First-principles data

formula & symmetry & case & functional & remark & result \\
\hline
trigonal CrMo2S2Se4 & P3m1 & (0001) plane strained biaxially by -3%, remaining dimensions unchanged & rVV10 & not the ground state; doubtful: the gap is so narrow that the bands may be crossed or inverted & calculated band-gap energy 0.02 eV \\
monoclinic silver(II) fluoride (AgF2) & P21/c & ε_biax = +1% in the (001) plane & PBEsol & - & maximum first-shell bond length around silver 2.087 Å; out-of-plane strain ε⊥ for the (001) orientation -1.895 % \\
orthorhombic CoRhMo2 & Pmmm & uniaxially strained by +3.6% along [001], zero transverse strain & BLYP & - & density of states N(E) averaged over approximately EF ± 0.2 eV 0.717 states/eV per atom; average Fermi velocity 4.173 10⁵ m/s \\
monoclinic ordered K0.5Rb1.5PdO2 & Cm & - & r2SCAN+D3(BJ) & - & CBM effective mass 2.32 m₀ \\
tetragonal Pt8Ta & I4/mmm & -1.6% uniaxial deformation along [100] & EAM (force field) & - & strain energy 1.872 meV per atom; σ (uniaxial, tension positive) -2.519 GPa \\
orthorhombic HgCs2ClBr3 & Immm & ε_biax = +1% in the (100) plane & PBEsol & - & strain energy 0.738 meV per atom; average in-plane stress (tensile positive) 0.308 GPa \\
triclinic PbAgF6 & P-1 & in the AgSnF6 lattice & TASK & - & density of states N(E) averaged over approximately EF ± 0.2 eV 0.554 states/eV per atom \\
trigonal In3NPAs & P3m1 & - & r2SCAN & - & lattice parameter a 4.005 Å; c 9.939 Å; theoretical density 5.586 g/cm^3; mean nearest-neighbor separation 2.377 Å; minimum distance from As to its nearest neighbors 2.564 Å; maximum first-shell bond length around arsenic 2.618 Å \\
rhombohedral ScSbO3 & R3m & - & PBEsol & - & CBM effective mass 0.59 m₀ \\
orthorhombic AsN2F5 & Immm & - & HSE06+D3(BJ) & - & bulk modulus B0 12 GPa \\
tetragonal ordered Mg0.5Cd0.5S & P-4m2 & - & MACE-MPA-0+D3(BJ) (machine-learned potential) & - & volume 23.8 Å³ per atom \\
orthorhombic Cu3Ba2S5 & Cmmm & - & r2SCAN & - & volume 24.0 Å³ per atom \\
GaNbO4 & C2/m & - & r2SCAN & - & lowest zone-center optical phonon frequency (negative if imaginary) 110.9 cm^-1; orientationally averaged electronic relative permittivity εr,∞ 4.213; orientationally averaged refractive index in the long-wavelength limit 2.053 \\
orthorhombic PdPt2Ge & Fmmm & - & r2SCAN & - & calculated band-gap energy 0.00 eV \\
orthorhombic Sn2CuAu2Ni & Immm & +2.25% uniaxial deformation along [001] & HSE06 & - & volume 17.8 Å³ per atom \\
tetragonal Sc2MgCSb & P4/mmm & - & PBEsol & - & lowest zone-center optical phonon frequency (negative if imaginary) 132.1 cm^-1; phonon-induced electrical resistivity parallel to the basal plane at 300 K 34.47 μΩ·cm; phonon resistivity ρph parallel to c at T = 300 K 31.34 μΩ·cm; electron-phonon coupling constant λ 0.319; electronic mean free path at T = 300 K 6.253 nm \\